First-principles data

At the r²SCAN level, Mg5Ga2 (Ibam) shows a net magnetic moment μ of 0.00 μB/atom.
According to HSE06+D3, K4HgP2 (R-3m) has a net magnetic moment μ of 0.00 μB/atom.
At the r²SCAN level, V6GeC3 (P21/m) shows a net magnetic moment μ of 0.00 μB/atom.
According to r²SCAN, Cs2VCl6 (Fm-3m) has a net magnetic moment μ of 0.00 μB/atom.
At the r²SCAN level, Ag3TeSe (R32) shows a net magnetic moment μ of 0.00 μB/atom.
According to r²SCAN, GdRhTe (Pnma) (remark: the magnetic order is undecided) has a net magnetic moment μ of 2.34 μB/atom.
According to r²SCAN, Cu2Ge (P63/mmc) has a net magnetic moment μ of 0.00 μB/atom.
According to r²SCAN, BeSnAsP (I212121) has a net magnetic moment μ of 0.00 μB/atom.